DFT results

Hf2MnCo6 in Fmmm by r2SCAN → μ_0M_s 1.10 T, spin polarization P at the Fermi energy -42 %
Zn₄Cu₃Pd in No. 123 by r2SCAN → optical reflectivity R at 450 nm 29 %, optical reflectivity R at 550 nm 88 %, optical reflectivity R at 633 nm 93 %, optical reflectivity R at 650 nm 94 %
Sn₃PtLa in No. 65 by r2SCAN → crystallographic density D_x 8.80 g/cm³
Al₄Co₂Fe in No. 139 by r2SCAN → spectral width of the hyperbolic regime 0.00 eV, average interband dielectric loss factor ε″ over the 800–2500 nm band 40
Mo₂BaRb₂O₈ in No. 166 by r2SCAN → electron eff. mass (ab plane) 3.4 mₑ, effective mass of electrons along the crystallographic c axis 4.0 mₑ
Cr₃SbP₆O₂₄ in No. 1 by HSE06 → calculated energy band gap 1.14 eV
GaIn₂Sr₈ in No. 12 by r2SCAN → plasma frequency 1.28 eV, √⟨v_F²⟩ 3.11 ×10⁵ m/s, electrical resistivity times electron MFP 101 ×10⁻¹⁶ Ω m², ω_p,min 0.89 eV, max. plasma freq. 1.58 eV, ρ × λ (best axis) 69.2 ×10⁻¹⁶ Ω m²
Pt₃Ca₃Ge in No. 12 by r2SCAN → elastic stiffness C11 110 GPa, elastic stiffness C12 59.8 GPa, elastic stiffness C13 64.0 GPa, elastic stiffness C22 93.9 GPa, elastic stiffness C23 57.8 GPa, elastic stiffness C33 97.9 GPa
AuMn₇N₂ in No. 123 by r2SCAN → electric field gradient (EFG) V_zz at nitrogen nuclei 0.07 ×10²¹ V/m², EFG asymmetry (N) 0.00, N NQCC (absolute value) 0.034 MHz, highest ν_NQR(N) 0.025 MHz
MnH₂C₆O₄S in No. 15 by r2SCAN+rVV10 → compression modulus 24 GPa
Ru₂Mg₃La₃ in No. 12 by r2SCAN → imaginary part of the interband dielectric function at 0.5 eV 55, imaginary part of the interband dielectric function at 0.75 eV 42, imaginary part of the interband dielectric function at 1 eV 29, imaginary part of the interband dielectric function at 1.25 eV 26, imaginary part of the interband dielectric function at 1.5 eV 23, imaginary part of the interband dielectric function at 2 eV 19
PaGaTlCl₆ in No. 163 by r2SCAN+rVV10 → Tl 6s orbital occupancy per atom 2.0, occupied Tl 6s band centre relative to the VBM -5.04 eV, Tl 6p orbital occupancy per atom 0.7, Ga 4s orbital occupancy per atom 2.0, occupied Ga 4s band centre relative to the VBM -3.96 eV, Ga 4p orbital occupancy per atom 0.8